compound, symmetry, system, functional, result
Ta3Cr3C, "Fd-3m, #227", -, r²SCAN, electric field gradient (EFG) Vzz at tantalum nuclei -17.5 ×10²¹ V/m²; electric field gradient asymmetry η at the tantalum nucleus 0.66; absolute value of eQV_zz/h at the tantalum nucleus 1338 MHz; highest pure quadrupole resonance frequency of tantalum 274 MHz; electric field gradient (EFG) Vzz at carbon nuclei -0.10 ×10²¹ V/m²; electric field gradient asymmetry η at the carbon nucleus 0.00
Ca8Cu3In4N5, Immm, -, r²SCAN, Fermi-level DOS projected onto Ca 3d orbitals (per eV per Ca atom) 0.077; Fermi-level DOS projected onto Cu 3d orbitals (per eV per Cu atom) 0.022; Fermi-level DOS projected onto In 5s orbitals (per eV per In atom) 0.020; Fermi-level DOS projected onto In 5p orbitals (per eV per In atom) 0.32; Fermi-level DOS projected onto N 2p orbitals (per eV per N atom) 0.031
In5Al, "P4/mmm, #123", -, r²SCAN, Fermi-level DOS projected onto In 5s orbitals (per eV per In atom) 0.13; Fermi-level DOS projected onto In 5p orbitals (per eV per In atom) 0.27; Fermi-level DOS projected onto Al 3p orbitals (per eV per Al atom) 0.27
ScRuIrIn, Pmmm, -, r²SCAN, DOS at the Fermi level 0.43 per eV per atom
InGa2CrS6, "C2/c, #15", -, r²SCAN, E(VB) − E(VB−1) in the spin channel of the valence-band maximum 0.00 eV
Ce(IO3)2F2, "Pna21, #33", -, r²SCAN, calculated smallest direct gap including spin–orbit coupling (SOC) 1.46 eV
Ti4Pd5Cu, "P4/mmm, #123", -, r²SCAN, enthalpy of formation -0.48 eV/atom
Cs2Th(PO4)2, "I41/amd, #141", -, r2SCAN shifted to the HSE06 gap, static refractive index n(0) 1.67; ε_inf 2.78; real refractive index (589 nm) 1.68; double refraction at long wavelengths 0.016; birefringence Δn at 589 nm 0.017; Abbe no. 61
NaCaIrH6, "F-43m, #216", -, r2SCAN shifted to the HSE06 gap with spin–orbit coupling, "optical absorption edge at 10 μm⁻¹ (direct transitions only) 5.79 eV; 589 nm absorption coefficient due to k-conserving transitions 0.00 per μm; ideal solar cell efficiency η (thickness L = 0.5 μm, direct absorption) 0.0 %"
Y3Mg3PtGa2, "P-62m, #189", -, r²SCAN, K0 72 GPa
NiCo3Cr8S16, R3m, -, r²SCAN, magnetic moment per atom 0.00 μB per atom
UPuFeIr, "F-43m, #216", Ir-193 Moessbauer spectrometry, r²SCAN, isomer shift at Ir nuclei with respect to a metallic Ir absorber 1.59 mm/s; quadrupolar splitting for Ir 0.00 mm/s